Calculated properties

intermetallic Sr2ScLaIr (P4/mmm) / GGA-PBEsol / resistivity times mean free path, ρλ (in the basal plane) 31.64 10⁻¹⁶ Ω m² / resistivity times mean free path, ρλ (along c) 29.87 10⁻¹⁶ Ω m² / Poisson's ratio (Hill average) 0.305 / longitudinal speed of sound in a polycrystal 3.487 km/s / transverse speed of sound in a polycrystal 1.845 km/s / elastic Debye temperature 185.1 K
W6AlSi (Pm-3) / GGA-PBEsol / formation energy -0.10 eV per atom
GaBNAs (P-6m2) / r²SCAN+D3(BJ) (remark: doubtful: two programs disagree under rev-vdW-DF2) / computed band gap 0.31 eV
sodium copper fluoride (NaCuF2) (R-3m) / G0W0+BSE / binding energy of the lowest direct exciton 2.385 eV / energy of the lowest bright exciton 4.676 eV / refractive index at 589 nm with excitons 1.700
Sb2Se2Te (R3m), -2% uniaxial deformation along [0001] / LDA / lowest optical phonon at the zone centre (negative if imaginary) 55.38 cm⁻¹
VMnAl2 (F-43m), -3% uniaxial strain along [110], other dimensions held / PET-OMat-S (machine-learned potential) (remark: without LO-TO splitting) / highest zone-center phonon frequency 425 cm⁻¹
BaTiF6 (Cmme), on the lattice of BaZrF6 / SevenNet-l3i5+D3(BJ) (machine-learned potential) (remark: without LO-TO splitting) / highest zone-center phonon frequency 536 cm⁻¹
intermetallic MgAgZn2 (I4/mmm) / PET-MAD-S 1.6 (machine-learned potential) / volume 16.0 Å³ per atom
Ge5Si (I-4m2) / PET-OMAD-S (machine-learned potential) / mean lattice thermal conductivity at 300 K 31.86 W/(m K) / lattice thermal conductivity across the c axis at 300 K 35.50 W/(m K) / lattice thermal conductivity along the c axis at 300 K 24.58 W/(m K) / mean lattice thermal conductivity at 300 K with a single isotope of each element 35.00 W/(m K)
lutetium aluminum gallium nitride (LuAl2Ga2N5) (R3m) / r²SCAN / static dielectric constant 10.0
Ge5SSe2Te2 (R3m) / HSE / mean electron effective mass 0.23 electron masses
AuGaSe2 (P42/m), -1% biaxial strain in the (110) plane / GGA-PBEsol / energy relative to the unstrained cell 0.627 meV/atom / mean in-plane stress, positive in tension -0.334 GPa
gadolinium tin oxide (GdSnO) (C2/m) / GGA-PBEsol / longitudinal speed of sound in a polycrystal 3.973 km/s / transverse speed of sound in a polycrystal 2.137 km/s / elastic Debye temperature 259.1 K
NaLiCu2Br4 (I222) / r²SCAN (remark: doubtful: it relaxed to a cell whose proportions differ from the given one's by over 8%) / computed smallest direct gap 2.814 eV
Zn (Fm-3m) / r²SCAN / density of states within about 0.2 eV of the Fermi level 0.289 states/eV per atom / mean Fermi velocity 14.87 10⁵ m/s
SrHg3Ga (I4mm), -1.5% uniaxial strain along [100] / r²SCAN+SOC / density of states within about 0.2 eV of the Fermi level 0.403 states/eV per atom